Mn2FeNi (Pmm2) by HSE06 -> computed band-gap energy 0.00 eV
Y2Pt3PdGa2 (P3m1) by PBEsol -> resistivity ρ at 300 K 20.9 uOhm cm
ordered CdBr0.75Cl1.25 (Pm) by MS1 (remark: doubtful: it includes the strain energy of another functional's geometry) -> formation enthalpy -1.04 eV per atom
Sn6O (P-31m) by PBEsol -> volume 23.5 A^3/atom
Ca2PdCuP2 (P-6m2) by MACE-MPA-0 (machine-learned potential) -> C44 34.38 GPa, Hill-averaged Poisson ratio 0.285, longitudinal sound velocity vl (polycrystalline) 5.240 km/s, polycrystalline shear wave velocity 2.876 km/s, Debye temperature from elastic wave velocities 354.8 K
HfSn3O8 (P2/m) by HSE06 -> computed band-gap energy 3.44 eV
CsK2H6N3 (Cm) by mTASK (remark: doubtful) -> orientationally averaged effective hole mass (harmonic average) 3.922 m0
Ti3Zn2Ga (P4/mmm) by r2SCAN+SOC -> volume 15.3 A^3/atom
ordered SrScIn0.75Ga0.25 (I4mm), under uniaxial strain of -2% in the [110] direction by optPBE-vdW -> density of states within about 0.4 eV of the Fermi energy 0.843 states/eV per atom, strain energy Es 1.801 meV atom⁻¹, uniaxial tensile stress (negative in compression) -0.722 GPa
BaIr2As2 (I4/mmm) by AM05 -> density of states within about 0.2 eV of the Fermi energy 0.548 states/eV per atom
TiMo2Mn (F-43m) by r2SCAN -> calculated density 8.553 g cm⁻³, average distance from each atom to its closest neighbor 2.649 Å, unit-cell parameter a 6.117 Å, mean distance d_avg of the 8 nearest atoms from the Ti site 2.649 Å
ZrPdGa (P-6m2) by PBEsol (remark: doubtful: two programs disagree under PBEsol) -> e-ph resistivity at room temperature (I ∥ ab) 68.40 uOhm cm
Ti7AlN2 (Fm-3m) by r2SCAN -> computed band-gap energy 0.00 eV
Sr2Co2GaGe (P4mm), fixed Sr2Ir2GaGe cell by HSE06 (remark: doubtful: the cells may be in different spin or electronic states, so their differences needn't come from the stated change) -> lowest Γ-point phonon frequency excluding acoustic modes (imaginary reported as negative) -192.3 1/cm
WMn2Pt (P4/mmm), under uniaxial strain of -0.8% in the [110] direction by PBEsol+SOC -> magnetization M 0.47 μ_B/atom
Ta3Pd2 (I4/mmm) by WC -> density of states within about 0.2 eV of the Fermi energy 0.686 states/eV per atom
CsRbTeSe (P3m1) by PET-OMAD-S (machine-learned potential) -> formation enthalpy -0.88 eV per atom
BaAu2SiSe2Te2 (C2), fixed BaAg2SiSe2Te2 cell by HSE12s -> computed band-gap energy 0.73 eV
BaRhSbO6 (P312) by PBEsol -> C44 33.02 GPa, largest local spin magnetic moment μ_spin 0.913 μ_B, Hill-averaged Poisson ratio 0.328, longitudinal sound velocity vl (polycrystalline) 5.043 km/s, polycrystalline shear wave velocity 2.552 km/s, Debye temperature from elastic wave velocities 343.4 K
NaAlS2 (R-3m) by HSE06 -> computed minimum direct energy gap 4.088 eV
BaLa2ZnSe5 (I4/mcm) by r2SCAN -> volume 27.5 A^3/atom
AuGaTe2 (P1) by r2SCAN (remark: doubtful: it relaxed to a cell whose proportions differ from the given one's by over 8%) -> Debye temperature from elastic wave velocities 118.4 K
MgCdTe2 (R3m), -1% uniaxial strain along [0001] by WC -> computed band-gap energy 1.21 eV
LaSn2Sb (P4/mmm) by LAK -> density of states within about 0.4 eV of the Fermi energy 0.597 states/eV per atom